{"formula": "cubic Sc2O3", "sg": "Ia-3", "case": "interstitial Na", "xc": "r2SCAN meta-GGA", "remark": "this charge state isn't settled", "Q_Bader(Na), q = -1 [e]": 0.82}
{"formula": "ferroelectric orthorhombic ZrO2", "case": "sodium incorporated on the zirconium sublattice (Na_Zr)", "xc": "r2SCAN meta-GGA", "Q_Bader(Na), q = 0 [e]": 0.87, "Q_Bader(Na), q = -1 [e]": 0.87, "Q_Bader(Na), q = -3 [e]": 0.87}
{"formula": "2H-MoSe2", "case": "sodium incorporated on the molybdenum sublattice (Na_Mo)", "xc": "r2SCAN+rVV10", "remark": "this charge state isn't settled", "Q_Bader(Na), q = -3 [e]": 0.80}
{"formula": "α-GeTe", "case": "interstitial sodium (Na_i)", "xc": "r2SCAN+rVV10", "Q_Bader(Na), q = +1 [e]": 0.80}
{"formula": "monoclinic HfO2", "case": "sodium incorporated on the hafnium sublattice (Na_Hf)", "xc": "r2SCAN meta-GGA", "remark": "this charge state isn't settled", "Q_Bader(Na), q = +1 [e]": 0.86, "Q_Bader(Na), q = -1 [e]": 0.87, "Q_Bader(Na), q = -3 [e]": 0.87}
{"formula": "alpha-quartz SiO2", "sg": "P3221", "case": "interstitial Na", "xc": "r2SCAN meta-GGA", "Q_Bader(Na), q = +1 [e]": 0.88}
{"formula": "rhombohedral MoS2", "case": "sodium incorporated on the molybdenum sublattice (Na_Mo)", "xc": "r2SCAN+rVV10", "Q_Bader(Na), q = 0 [e]": 0.81, "Q_Bader(Na), q = -2 [e]": 0.81, "Q_Bader(Na), q = -3 [e]": 0.81}
{"formula": "HfZrO4", "sg": "P-1", "case": "Na on Zr's site, an ordered alloy", "xc": "r2SCAN meta-GGA", "remark": "this charge state isn't settled", "Q_Bader(Na), q = +1 [e]": 0.86, "Q_Bader(Na), q = -1 [e]": 0.87, "Q_Bader(Na), q = -3 [e]": 0.87}
{"formula": "α-Al2O3", "case": "sodium incorporated on the aluminum sublattice (Na_Al)", "xc": "r2SCAN meta-GGA", "Q_Bader(Na), q = -2 [e]": 0.84}
{"formula": "ZB InAs", "case": "sodium incorporated on the indium sublattice (Na_In)", "xc": "r2SCAN+rVV10", "Q_Bader(Na), q = -1 [e]": 0.79}
{"formula": "Al7BN8", "sg": "Cm", "case": "interstitial Na, an ordered alloy", "xc": "r2SCAN meta-GGA", "remark": "this charge state isn't settled", "Q_Bader(Na), q = -1 [e]": 0.80}
{"formula": "hexagonal La2O3", "case": "interstitial sodium (Na_i)", "xc": "r2SCAN meta-GGA", "Q_Bader(Na), q = +1 [e]": 0.84}
{"formula": "diamond-cubic Ge", "case": "interstitial sodium (Na_i)", "xc": "r2SCAN meta-GGA", "Q_Bader(Na), q = +1 [e]": 0.79}
{"formula": "α-SnO", "case": "interstitial sodium (Na_i)", "xc": "r2SCAN+rVV10", "Q_Bader(Na), q = +1 [e]": 0.80}
{"formula": "ferroelectric LiNbO3", "sg": "R3c", "case": "sodium incorporated on the lithium sublattice (Na_Li)", "xc": "r2SCAN meta-GGA", "remark": "this charge state isn't settled", "Q_Bader(Na), q = +4 [e]": 0.87, "Q_Bader(Na), q = +3 [e]": 0.88, "Q_Bader(Na), q = 0 [e]": 0.86}
{"formula": "cuprite (Cu2O)", "case": "interstitial sodium (Na_i)", "xc": "r2SCAN meta-GGA", "Q_Bader(Na), q = +1 [e]": 0.84, "Q_Bader(Na), q = 0 [e]": 0.85}
{"formula": "orthorhombic Sb2Se3", "sg": "Pnma", "case": "Na on Sb's site, on the 4c site with 6 Se neighbours at a mean 2.95 Å", "xc": "r2SCAN+rVV10", "Q_Bader(Na), q = 0 [e]": 0.86, "Q_Bader(Na), q = -2 [e]": 0.85}